First-principles data

Q: What does r²SCAN give for the 193Ir Mössbauer spectrum of Zn₈Au₂Ir (space group No. 71)?
A: The isomer shift at Ir nuclei with respect to a metallic Ir absorber is -0.61 mm/s.

Q: What does r²SCAN give for AuAc₄LiO₈ (space group No. 65)?
A: The electron effective mass m* is 1.20 m0.

Task: estimate the r2SCAN+U result for InFeLa₂O₆ (space group No. 14).
Answer: volume per atom 13.2 Å³ per atom

Task: estimate the r²SCAN result for Na3LiPb3O8 (space group R-3m).
Answer: average Na Bader charge 0.88 e, average Li Bader charge 0.90 e, average Pb Bader charge 2.03 e and average O Bader charge -1.21 e

Task: estimate the HSE result for NiBaLiF₆ (space group No. 9).
Answer: size of the largest magnetic moment inside any nickel atomic sphere 0.85 μB

Q: What does HSE give for BiP₄O₁₂ (space group No. 15)?
A: The calculated energy gap is 0.74 eV.

Task: estimate the HSE result for AlMg₆O₈ (space group No. 225).
Answer: calculated energy gap 0.00 eV

Task: estimate the r²SCAN result for Al₂GaAuCa (space group No. 107).
Answer: mean Bader basin volume V_Bader of Ca 14.1 Å³, mean Bader basin volume V_Bader of Au 34.6 Å³, mean Bader basin volume V_Bader of Ga 28.1 Å³ and mean Bader basin volume V_Bader of Al 10.8 Å³

Q: What does r2SCAN+rVV10 give for C10H10O5Pb (space group P-1)?
A: The C45 is -0.1 GPa, the C46 is -1.3 GPa and the C56 is -3.9 GPa.

Task: estimate the r²SCAN result for InPtPdZr (space group No. 216).
Answer: color coordinate L* 70, redness (a*) -4, b* 8 and colour coordinate C* (CIELAB) 9

Q: What does r²SCAN give for AuY₂C (space group No. 194)?
A: The volume per atom is 20.6 Å³ per atom.

Q: What does r2SCAN+U give for MoTl₂NaF₆ (space group No. 225)?
A: The m*_DOS (electrons) is 0.68 m0, the effective density of states for electrons at T = 300 K is 1.4e+19 cm^-3, the energy separation to the next conduction band of the same spin is 1.15 eV, the separation between the spin-up and spin-down conduction band minima is 0.13 eV, the hole effective mass is 10 m0 and the hole DOS mass mdh is 19 m0.

Q: What does r²SCAN give for ZnMo₄Ta₅ (space group No. 123)?
A: The ħω_p is 5.12 eV, the Fermi-surface rms average of vF is 5.47 ×10⁵ m/s, the ρλ is 11.2 ×10⁻¹⁶ Ω m², the min. plasma freq. is 3.37 eV, the highest plasma frequency ωp in any direction is 5.79 eV and the best-axis ρλ is 8.79 ×10⁻¹⁶ Ω m².

Q: What does r²SCAN give for double perovskite ReYBa₂O₆?
A: The absolute local spin moment on Re including SOC is 0.89 μB and the net μ_spin (SOC) is 1.94 μB per formula unit.

Task: estimate the r²SCAN result for AlMoVTi (space group No. 216).
Answer: site-projected magnetic moment of Ti -0.63 μB, site-projected magnetic moment of V 1.29 μB and site-projected magnetic moment of Mo -0.37 μB

Task: estimate the r²SCAN result for Nb₂La₂N₅ (space group No. 12).
Answer: imaginary part of the dielectric constant due to interband transitions at 0.5 eV 0.00, imaginary part of the dielectric constant due to interband transitions at 0.75 eV 0.46, imaginary part of the dielectric constant due to interband transitions at 1 eV 4.2, imaginary part of the dielectric constant due to interband transitions at 1.25 eV 8.5, imaginary part of the dielectric constant due to interband transitions at 1.5 eV 4.3 and imaginary part of the dielectric constant due to interband transitions at 2 eV 3.4

Q: What does r²SCAN give for Sr2AgSn (space group P4/mmm)?
A: The EFG Vzz (Sn) is 17.9 ×10²¹ V/m² and the quadrupole asymmetry parameter for tin is 0.00.

Task: estimate the r²SCAN result for Ni₄Ce₃Si₄ (space group No. 71).
Answer: volume per atom 17.2 Å³ per atom

Q: What does r²SCAN give for Al₂CuRh₄Sc (space group No. 123)?
A: The bulk modulus B is 195 GPa.

Task: estimate the r2SCAN+rVV10 result for C₄H₁₂N₁₀O₈ (space group No. 2).
Answer: E above hull 390 meV atom⁻¹, atomisation energy per atom 4.17 eV per atom and mass per unit volume 1.78 g/cc

Task: estimate the r²SCAN result for AlNiHo (space group No. 189).
Answer: G-modulus 38.6 GPa, modulus of elasticity 103 GPa, negative ratio of transverse to axial strain 0.33, mass per unit volume 7.87 g/cc, bulk modulus under hydrostatic loading 103 GPa and universal anisotropy factor AU 1.6

Task: estimate the r2SCAN shifted to the HSE06 gap result for beta-Y2NCl3 (space group C2/m).
Answer: refractive index at 589 nm in a direction 22° from the a axis 1.97, refractive index at 589 nm for light polarized along b 2.02 and refractive index at 589 nm at 53° to the c axis 2.03

Q: What does r²SCAN give for Zn₆RhMg₂ (space group No. 164)?
A: The Rh 4d PDOS at EF (states/eV/Rh atom) is 0.41 and the Zn 3d PDOS at EF (states/eV/Zn atom) is 0.007.

Q: What does r²SCAN give for Pd₄Ca₂GeP₃ (space group No. 115)?
A: The DOS at the Fermi level is 0.50 per eV per atom.

Task: estimate the r2SCAN+rVV10 result for hexagonal BiK₃ (space group No. 194).
Answer: in-plane (ab) electron effective mass 0.14 m0 and electron effective mass me* along the c direction 0.10 m0

Task: estimate the r2SCAN+rVV10 result for PtLa₄PSe₂ (space group No. 10).
Answer: volume per atom 28.0 Å³ per atom

Task: estimate the r2SCAN+rVV10 result for AuInZrTe3 (space group Cmcm).
Answer: color coordinate L* 75, redness (a*) 1, b* 0.00 and colour coordinate C* (CIELAB) 1

Task: estimate the r²SCAN result for SnSi₂S₆ (space group No. 15).
Answer: electron effective mass m* 1.10 m0

Q: What does r²SCAN give for GaZn₅ (space group No. 189)?
A: The real part ε1 of the complex permittivity for 633 nm light is -19 and the ε2 at 633 nm is 59.

Task: estimate the r2SCAN+rVV10 result for Au₂SiS₃ (space group No. 36).
Answer: B/G 1.93, longitudinal acoustic velocity 2.70 km s⁻¹, S-wave velocity VS 1.49 km s⁻¹, Debye-averaged speed of sound 1.66 km s⁻¹, characteristic Debye temperature Θ 176 K and minimal lattice thermal conductivity (k_min) 0.40 W m-1 K-1

Task: estimate the r2SCAN+U shifted to the HSE06 gap result for UNaO₂F₂ (space group No. 14).
Answer: n(0) 1.77, electronic part of the relative permittivity (εel) 3.15, refractive index at 589 nm 1.81, static electronic birefringence 0.132, optical birefringence at 589 nm 0.145 and Abbe number 31

Task: estimate the r2SCAN+rVV10 result for C₁₃H₁₇N₃OS (space group No. 2).
Answer: distance between the nearest carbon and hydrogen atoms 1.08 Å, distance between the nearest carbon and nitrogen atoms 1.32 Å, distance between the nearest carbon and oxygen atoms 1.42 Å and distance between the nearest carbon and sulfur atoms 1.74 Å